Simulation summary

When an O atom (bonded to 2 In and 2 Zn; 2.57 Å from the defect) at an O vacancy holding one H (charge -1; as H on metal; the missing O was bonded to 2 In, 1 Ga and 1 Zn; nearest metals Zn at 1.8 Å, In at 1.8 Å, Ga at 1.9 Å, In at 2.7 Å and Ga at 3.3 Å) in a-InGaZnO4 cooled at a rate of 270 × 10¹² K/s is calculated with r²SCAN (remark: not checked against measurements; a learned potential made the glass; it may ionize in a larger cell; metals trap two of the electrons, and in HSE06 such forms are almost never as stable as charge +1; includes a lasting rearrangement of the glass; without the cell's charged background, about 0.2 eV higher per unit of positive charge; with the core hole its sign may differ), the initial-state chemical shift of the O 1s binding energy from its mean in the defect-free film is -0.31 eV and the O 1s binding energy shift in the initial-state approximation, relative to the same atom without the defect is 0.27 eV.